compound & space group & case & theory & remark & result \\
\hline
Mo (single atom) / free-standing pristine 1L 1H-MoSe$_2$ & - & - & RPBE on r2SCAN+rVV10 geometries & the same calculation in r2SCAN+rVV10 missed its lab check; a lower state that displaces an atom of the sheet isn't counted & binding strength at the deepest site, measured from the isolated atom (positive if bound) 0.83 eV \\
one Zr atom on suspended single-layer h-BN with a 21.8° tilt GB made of 5-7 rings, B-B bonded & - & - & HSE06+rVV10 on r2SCAN+rVV10 geometries & the same calculation in r2SCAN+rVV10 missed its lab check & binding strength at the deepest site, measured from the isolated atom (positive if bound) 2.15 eV; ΔE$_{TS}$ for atom permeation, referenced to the gas-phase atom 1.33 eV; lowest-energy-site energy with respect to an adatom on the pristine monolayer -1.04 eV; transition-state energy of through-layer migration, adatom on the pristine layer as reference 2.44 eV \\
single Al adatom on freestanding single-layer h-BN with an N-centred tetravacancy (central N and its three neighbours removed) & - & - & rev-vdW-DF2 on r2SCAN+rVV10 geometries & the same calculation in r2SCAN+rVV10 missed its lab check & binding strength at the deepest site, measured from the isolated atom (positive if bound) 7.48 eV; lowest-energy-site energy with respect to an adatom on the pristine monolayer -7.16 eV \\
tin adatom on freestanding polycrystalline-type graphene with a 21.8° tilt grain boundary of pentagon-heptagon (5-7) dislocations & - & - & r2SCAN+rVV10 & this method missed its lab check & binding strength at the deepest site, measured from the isolated atom (positive if bound) 0.88 eV; ΔE$_{TS}$ for atom permeation, referenced to the gas-phase atom 6.80 eV; lowest-energy-site energy with respect to bulk tin 2.51 eV; energy at the through-sheet saddle point with respect to bulk tin 10.19 eV; lowest-energy-site energy with respect to an adatom on the pristine monolayer -0.42 eV; transition-state energy of through-layer migration, adatom on the pristine layer as reference 7.26 eV \\
Mo & #229 & substitutional-interstitial Ti-O pair (Ti on the Mo site), 1.87 Å pair in a 108-site cell, 4 host atoms common to both first shells, O–Mo coordination number 5 & RPBE on rescaled r2SCAN geometries & not checked against measurements & pair binding energy (positive when binding is favorable) 0.765 eV \\
Cu & #225 & Si_Cu–Si_Cu defect pair, 108-site supercell, pair separation 4.40 Å, lattice-site separation 4.37 Å, 2 common host neighbors & RPBE on rescaled r2SCAN geometries & the same calculation in r2SCAN missed its lab check on indium's pairs in Cu and Ag; may not be converged with the k-mesh & pair binding energy (positive when binding is favorable) 0.013 eV \\
one Ag atom on free-standing graphene with a single C vacancy under 4% biaxial tensile strain & - & - & HSE06+rVV10 on r2SCAN+rVV10 geometries & the same calculation in r2SCAN+rVV10 missed its lab check & binding strength at the deepest site, measured from the isolated atom (positive if bound) 2.70 eV; ΔE$_{TS}$ for atom permeation, referenced to the gas-phase atom -0.99 eV; lowest-energy-site energy with respect to an adatom on the pristine monolayer -2.52 eV; transition-state energy of through-layer migration, adatom on the pristine layer as reference -0.81 eV \\
one Ga atom on a suspended graphene membrane with two adjacent carbon atoms missing & - & - & rev-vdW-DF2 on r2SCAN+rVV10 geometries & the same calculation in r2SCAN+rVV10 missed its lab check & binding strength at the deepest site, measured from the isolated atom (positive if bound) 3.79 eV; ΔE$_{TS}$ for atom permeation, referenced to the gas-phase atom -1.52 eV; lowest-energy-site energy with respect to an adatom on the pristine monolayer -2.78 eV; transition-state energy of through-layer migration, adatom on the pristine layer as reference -0.50 eV \\
Ta single atom + V_S(top) in free-standing 1T-SnS$_2$ monolayer & - & - & rev-vdW-DF2 on r2SCAN+rVV10 geometries & the same calculation in r2SCAN+rVV10 missed its lab check; may not be converged & binding strength at the deepest site, measured from the isolated atom (positive if bound) 9.49 eV; ΔE$_{TS}$ for atom permeation, referenced to the gas-phase atom -6.58 eV; lowest-energy-site energy with respect to an adatom on the pristine monolayer -2.07 eV; transition-state energy of through-layer migration, adatom on the pristine layer as reference 0.84 eV \\
Ru single atom + V_S(top) in free-standing 1T-TiS$_2$ monolayer & - & - & HSE06+rVV10 on r2SCAN+rVV10 geometries & the same calculation in r2SCAN+rVV10 missed its lab check; a lower state that displaces an atom of the sheet isn't counted & binding strength at the deepest site, measured from the isolated atom (positive if bound) 4.52 eV; lowest-energy-site energy with respect to an adatom on the pristine monolayer -0.01 eV \\
isolated Ru adatom on free-standing graphene containing a Stone-Wales defect & - & - & RPBE on r2SCAN+rVV10 geometries & the same calculation in r2SCAN+rVV10 missed its lab check & binding strength at the deepest site, measured from the isolated atom (positive if bound) 1.87 eV; ΔE$_{TS}$ for atom permeation, referenced to the gas-phase atom 1.07 eV; lowest-energy-site energy with respect to an adatom on the pristine monolayer -0.95 eV; transition-state energy of through-layer migration, adatom on the pristine layer as reference 1.98 eV \\
single Au atom on free-standing ML 1H-MoTe$_2$ with one empty Te column & - & - & HSE06+rVV10 on r2SCAN+rVV10 geometries & the same calculation in r2SCAN+rVV10 missed its lab check & binding strength at the deepest site, measured from the isolated atom (positive if bound) 3.54 eV; ΔE$_{TS}$ for atom permeation, referenced to the gas-phase atom -2.84 eV; lowest-energy-site energy with respect to an adatom on the pristine monolayer -2.29 eV; transition-state energy of through-layer migration, adatom on the pristine layer as reference -1.59 eV \\
one Rh atom on free-standing pristine monolayer InSe & - & - & HSE06+rVV10 on r2SCAN+rVV10 geometries & the same calculation in r2SCAN+rVV10 missed its lab check & binding strength at the deepest site, measured from the isolated atom (positive if bound) 4.71 eV; ΔE$_{TS}$ for atom permeation, referenced to the gas-phase atom -2.71 eV \\
one V atom on freestanding single-layer h-BN with an isolated B monovacancy & - & - & r2SCAN+rVV10 & this method missed its lab check & binding strength at the deepest site, measured from the isolated atom (positive if bound) 10.45 eV; ΔE$_{TS}$ for atom permeation, referenced to the gas-phase atom -9.23 eV; lowest-energy-site energy with respect to bulk vanadium -5.54 eV; energy at the through-sheet saddle point with respect to bulk vanadium -4.32 eV; lowest-energy-site energy with respect to an adatom on the pristine monolayer -9.79 eV; transition-state energy of through-layer migration, adatom on the pristine layer as reference -8.56 eV \\
one Ru atom on free-standing pristine monolayer 1T-HfS2 & - & - & RPBE on r2SCAN+rVV10 geometries & the same calculation in r2SCAN+rVV10 missed its lab check & binding strength at the deepest site, measured from the isolated atom (positive if bound) 3.97 eV; ΔE$_{TS}$ for atom permeation, referenced to the gas-phase atom -1.68 eV \\
one Co atom on free-standing monolayer 1H-MoSe2 with one Se vacancy in the upper face & - & - & r2SCAN+rVV10 & this method missed its lab check & binding strength at the deepest site, measured from the isolated atom (positive if bound) 3.86 eV; ΔE$_{TS}$ for atom permeation, referenced to the gas-phase atom -1.32 eV; lowest-energy-site energy with respect to bulk cobalt 1.03 eV; energy at the through-sheet saddle point with respect to bulk cobalt 3.57 eV; lowest-energy-site energy with respect to an adatom on the pristine monolayer -1.86 eV; transition-state energy of through-layer migration, adatom on the pristine layer as reference 0.68 eV \\
one Pd atom on free-standing graphene with a four-atom hole (one C and its three neighbours) & - & - & HSE06+rVV10 on r2SCAN+rVV10 geometries & the same calculation in r2SCAN+rVV10 missed its lab check & binding strength at the deepest site, measured from the isolated atom (positive if bound) 3.48 eV; lowest-energy-site energy with respect to an adatom on the pristine monolayer -2.29 eV \\
K adatom on free-standing 1L 1H-MoS$_2$ with one top-face S atom exchanged for O & - & - & r2SCAN+rVV10 & this method missed its lab check & binding strength at the deepest site, measured from the isolated atom (positive if bound) 2.41 eV; ΔE$_{TS}$ for atom permeation, referenced to the gas-phase atom 7.84 eV; lowest-energy-site energy with respect to bulk potassium -1.49 eV; energy at the through-sheet saddle point with respect to bulk potassium 8.76 eV; lowest-energy-site energy with respect to an adatom on the pristine monolayer -0.47 eV; transition-state energy of through-layer migration, adatom on the pristine layer as reference 9.78 eV \\
one Li atom on free-standing nanoporous graphene with a pore made by removing one carbon hexagon, its 6 rim atoms replaced by N & - & - & RPBE on r2SCAN+rVV10 geometries & the same calculation in r2SCAN+rVV10 missed its lab check & binding strength at the deepest site, measured from the isolated atom (positive if bound) 4.31 eV; lowest-energy-site energy with respect to an adatom on the pristine monolayer -3.28 eV \\
one In atom on free-standing monolayer InSe with one Se vacancy in the upper face & - & - & r2SCAN+rVV10 & this method missed its lab check & binding strength at the deepest site, measured from the isolated atom (positive if bound) 1.99 eV; ΔE$_{TS}$ for atom permeation, referenced to the gas-phase atom -0.36 eV; lowest-energy-site energy with respect to bulk indium 0.66 eV; energy at the through-sheet saddle point with respect to bulk indium 2.28 eV; lowest-energy-site energy with respect to an adatom on the pristine monolayer -0.88 eV; transition-state energy of through-layer migration, adatom on the pristine layer as reference 0.74 eV \\
one Mo atom on a suspended 1H-MoS$_2$ monolayer having a single upper-face S vacancy, with 2% biaxial tensile strain & - & - & HSE06+rVV10 on r2SCAN+rVV10 geometries & the same calculation in r2SCAN+rVV10 missed its lab check & binding strength at the deepest site, measured from the isolated atom (positive if bound) 4.06 eV; lowest-energy-site energy with respect to an adatom on the pristine monolayer -2.58 eV \\
CuAl2 & I4/mcm & C-O pair (interstitial C and interstitial O), θ phase structure, 96-site supercell, 4.82 Å apart, sharing no host neighbours, C beside 4 Al, O beside 4 Al & RPBE on rescaled r2SCAN geometries & not checked against measurements; may not be converged with the k-mesh & pair binding energy (positive when binding is favorable) 0.001 eV \\
Ti adatom on freestanding perfect graphene, biaxially stretched by 4% & - & - & HSE06+rVV10 on r2SCAN+rVV10 geometries & the same calculation in r2SCAN+rVV10 missed its lab check & binding strength at the deepest site, measured from the isolated atom (positive if bound) 1.86 eV; ΔE$_{TS}$ for atom permeation, referenced to the gas-phase atom 4.12 eV \\
one Bi atom on free-standing monolayer 1T-PtSe2 with one Se vacancy in the upper face & - & - & HSE06+rVV10 on r2SCAN+rVV10 geometries & the same calculation in r2SCAN+rVV10 missed its lab check; may not be converged & binding strength at the deepest site, measured from the isolated atom (positive if bound) 3.90 eV; ΔE$_{TS}$ for atom permeation, referenced to the gas-phase atom -0.42 eV; lowest-energy-site energy with respect to an adatom on the pristine monolayer -2.87 eV; transition-state energy of through-layer migration, adatom on the pristine layer as reference 0.60 eV \\
one Sb atom on suspended single-layer 1H-WSe$_2$ containing one W vacancy & - & - & RPBE on r2SCAN+rVV10 geometries & the same calculation in r2SCAN+rVV10 missed its lab check & binding strength at the deepest site, measured from the isolated atom (positive if bound) 2.57 eV; ΔE$_{TS}$ for atom permeation, referenced to the gas-phase atom -0.18 eV; lowest-energy-site energy with respect to an adatom on the pristine monolayer -2.65 eV; transition-state energy of through-layer migration, adatom on the pristine layer as reference -0.26 eV \\
Sb (single atom) / free-standing pristine hexagonal SiO$_2$ bilayer & - & - & RPBE on r2SCAN+rVV10 geometries & the same calculation in r2SCAN+rVV10 missed its lab check & binding strength at the deepest site, measured from the isolated atom (positive if bound) -0.11 eV \\
one Cr atom on free-standing graphene with a six-atom hole (one ring) whose 6 rim atoms each carry one F & - & - & HSE06+rVV10 on r2SCAN+rVV10 geometries & the same calculation in r2SCAN+rVV10 missed its lab check; a lower state that displaces an atom of the sheet isn't counted & binding strength at the deepest site, measured from the isolated atom (positive if bound) 0.32 eV; lowest-energy-site energy with respect to an adatom on the pristine monolayer -0.07 eV \\
single Ir atom on unsupported 1H-phase MoS$_2$ monolayer with a pore left by removing one Mo and its full shell of six S & - & - & RPBE on r2SCAN+rVV10 geometries & the same calculation in r2SCAN+rVV10 missed its lab check; the empty opening is metastable & binding strength at the deepest site, measured from the isolated atom (positive if bound) 7.55 eV; lowest-energy-site energy with respect to an adatom on the pristine monolayer -5.10 eV \\
Ag single atom + V_Se(top) in free-standing 1T-HfSe$_2$ monolayer & - & - & r2SCAN+rVV10 & this method missed its lab check & binding strength at the deepest site, measured from the isolated atom (positive if bound) 3.28 eV; ΔE$_{TS}$ for atom permeation, referenced to the gas-phase atom -0.91 eV; lowest-energy-site energy with respect to bulk silver -0.11 eV; energy at the through-sheet saddle point with respect to bulk silver 2.26 eV; lowest-energy-site energy with respect to an adatom on the pristine monolayer -1.78 eV; transition-state energy of through-layer migration, adatom on the pristine layer as reference 0.59 eV \\
one Rh atom on free-standing monolayer 1H-MoS2 with two neighbouring S vacancies in the upper face & - & - & rev-vdW-DF2 on r2SCAN+rVV10 geometries & the same calculation in r2SCAN+rVV10 missed its lab check & binding strength at the deepest site, measured from the isolated atom (positive if bound) 5.18 eV; ΔE$_{TS}$ for atom permeation, referenced to the gas-phase atom -2.01 eV; lowest-energy-site energy with respect to an adatom on the pristine monolayer -1.89 eV; transition-state energy of through-layer migration, adatom on the pristine layer as reference 1.28 eV \\
one Pb atom on free-standing pristine graphene & - & - & RPBE on r2SCAN+rVV10 geometries & the same calculation in r2SCAN+rVV10 missed its lab check & binding strength at the deepest site, measured from the isolated atom (positive if bound) -0.03 eV; ΔE$_{TS}$ for atom permeation, referenced to the gas-phase atom 12.51 eV \\
Ni single atom on free-standing 1H-phase MoS$_2$ monolayer with one Re dopant occupying one Mo site & - & - & HSE06+rVV10 on r2SCAN+rVV10 geometries & the same calculation in r2SCAN+rVV10 missed its lab check & binding strength at the deepest site, measured from the isolated atom (positive if bound) 2.31 eV; ΔE$_{TS}$ for atom permeation, referenced to the gas-phase atom 0.49 eV; lowest-energy-site energy with respect to an adatom on the pristine monolayer 0.00 eV; transition-state energy of through-layer migration, adatom on the pristine layer as reference 2.80 eV \\